Compound, Space group, System, Method, Result, experimental value
Al2SeS, P-3m1, "sheet, 2 layers", PBE+D3(BJ), mean NN distance 2.383 Å; vertical height h between the lowest and highest atoms 12.90 Å; mean layer spacing 8.172 Å, -
AgNbO3, R-3c, -, r²SCAN, calculated density 6.104 g/cm3; mean NN distance 1.933 Å; a-axis lattice constant 6.027 Å; c 12.90 Å; average distance between Nb and its 3 nearest neighbours 1.824 Å, AgNbO3 (perovskite type): density 6.782 g/cm³ (X-ray cell volume)
tetragonal Co2NiAl(100), "I4/mmm, #139", 7.0 Å film, GGA-PBEsol, work function φ 4.67 eV, -
InN, -, "(110) film, about 8 Å thick, with Y for the outermost In", GGA-PBE, calculated band gap E_g 0.00 eV, -